Calculated properties

Calculations on the (10-11) Y2N surface [R-3m] (8.9 Å film) with DFT-r2SCAN yield a surface energy of 1.30 J/m^2.